First-principles data

[DFT-LDA] Sc₃In₂Al₃N₈ (scandium indium aluminum nitride) (P2/m, #10), neutral nitrogen self-interstitial (Nᵢ), 32-site supercell (remark: doubtful: the moment doesn't fit the electron count, so bands are partly filled on this k-mesh): net spin magnetization integrated over the cell = 0.750 μ_B, maximum local spin moment = 0.241 μ_B